DFT results

Al₂GeSe (I4̄2d) by r2SCAN → static relative permittivity 12
AlZn₂Zr (P4/mmm) by r2SCAN+SOC → mean atomic volume 17 Å3/atom
BeMg₃S₂Te₂ (R3m) by HSEsol → electron band mass 0.26 m_e
Ga₂PoS₄ (I4/m) by rVV10+SOC → computed band gap 1.5 eV